Formula  Space group  System  Theory  Remark  Formation energy from the elements [eV/atom]  measured
Pb4C3Ge  P3m1  -  DFT-LDA  -  1.28  -
rhombohedral AlBiO3  R3c  -  rSCAN  doubtful: it includes the strain energy of another functional's geometry  -2.26  -
SnSc2Te4  -  sheet  PET-MAD-S 1.6 (machine-learned potential)  -  -1.06  -
Ta2CP  P63/mmc  -  DFT (r2SCAN)  -  -0.84  -
digallium tritelluride  R-3m  -  PBE+D3(BJ)  -  -0.19  Ga2Te3 (α, F-43m): formation enthalpy = -239 kJ/mol
MoC  P63/mmc  -  MACE-MPA-0 (machine-learned potential)  -  -0.02  MoC (phase not stated): formation enthalpy = -8.368 kJ/mol (298 K)
cubic perovskite yttrium monoaluminate  -  -  AM05  doubtful: it includes the strain energy of another functional's geometry  -3.24  YAlO3 (perovskite, Pnma): formation enthalpy = -1813.4 kJ/mol (298 K)
CoSi  Fm-3m  -  DFT (PBEsol)  -  0.02  CoSi (P213): formation enthalpy = -100 kJ/mol, or -0.52 eV/atom (298 K)
CaHI  P63/mmc  -  PET-OMAD-S (machine-learned potential)  -  -1.17  -
barium zirconium trisulfide  P63/mmc  -  PET-OMat-S (machine-learned potential)  -  -1.77  -
Ge3C  P3m1  -  PET-MAD-S 1.6 (machine-learned potential)  -  0.56  -
BAl4As3Sb2  R3m  -  DFT (PBEsol)  -  -0.01  -
HgPbSTe  P4/mmm  -  PET-OMAD-S (machine-learned potential)  -  -0.24  -
ordered W0.25Mo0.75Se0.25Te1.75  P3m1  -  MS2  doubtful: it includes the strain energy of another functional's geometry  -0.30  -
scandium iron antimonide Sc5FeSb3  P63/mcm  -  MACE-MPA-0 (machine-learned potential)  -  -0.67  -
InGaS2  I222  -  DFT (PBE)  doubtful: it includes the strain energy of another functional's geometry  -0.43  -
Ba10InAl10Bi  Pmm2  -  MACE-MPA-0 (machine-learned potential)  -  -0.34  -
NbTiGeSi3  C222  -  r2SCAN+rVV10  doubtful: it includes the strain energy of another functional's geometry  -0.49  -
dysprosium manganese nickel silicide Dy2Mn4Ni13Si9  Fmmm  -  DFT (PBE)  -  -0.52  -
WMoO6  P21  -  WC  -  -2.12  -
ordered Cd0.625Hg0.375Te  Pm  Pm order with 46% unlike pairs  DFT (r2SCAN)  -  -0.42  -
ZrSiC2  P3m1  -  DFT (PBEsol)  -  -0.04  -
K2OsCl4Br2  Imm2  -  MACE-MPA-0 (machine-learned potential)  -  -1.21  -
FeCoNi6  P4/mmm  -  DFT (PBE)  -  -0.03  -
ScNbSn4  I422  -  DFT (PBEsol)  -  -0.22  -
hafnium zirconium vanadium nitride Hf2Zr3VN6  C2  -  r2SCAN+SOC  doubtful: it includes the strain energy of another functional's geometry  -1.77  -
tantalum niobium carbide TaNbC  P2/m  -  DFT (PBE)  -  -0.60  -
ordered In0.75Ga0.25As  P-43m  -  PET-OMAD-S (machine-learned potential)  -  -0.21  -
barium lead titanium oxide Ba2PbTi3O9  P4/mmm  -  MACE-MPA-0+D3(BJ) (machine-learned potential)  -  -3.04  -
Ir-Ru compound IrRu3  R-3m  -  SevenNet-0 (machine-learned potential)  -  0.05  -
In3GaP4  I-43m  -  PW91  doubtful: it includes the strain energy of another functional's geometry  0.20  -
cadmium indium gallium selenide CdInGaSe4  P222  -  r2SCAN+rVV10  doubtful: it includes the strain energy of another functional's geometry  -0.70  -